Calculated properties

Si: silicon with 3 Ag and 1 H added, structure 292d40
functional: PBEsol
total energy change from the initial state: -0.94 eV